GaScCO in P6₃mc
functional: MS0
calculated band gap: 1.62 eV